Crystal, Symmetry, System, Theory, Workfunction [eV]
RhSn2(101), I4/mcm, thickness t = 6.4 Å, HISS, 4.44
LaYPt2(010), Amm2, thickness t = 3.8 Å, DFT (PBEsol), 2.65